First-principles data

- Ti (111) surface (Fm-3m), 14.2 Å film: revPBE (remark: doubtful: it includes the strain energy of another functional's geometry) surface energy 1.77 J/m2; vs experimental value: Ti (P63/mmc): mean surface energy 1.7 J/m²
- ordered GaAs0.6Sb0.4 (C2): PET-OMAD-S+D3(BJ) (machine-learned potential) energy of formation -0.18 eV/atom
- indium aluminum gallium oxide (InAl2GaO6) (R3): DFT-PBE volume 10.0 Å³/atom
- magnesium zinc gallium oxide (MgZnGa4O8) (F-43m), neutral Zn-on-Ga antisite (Zn(Ga)), 28-atom cell: DFT-PBEsol net spin moment of the cell 0.998 μB, largest spin moment on one atom 0.133 μB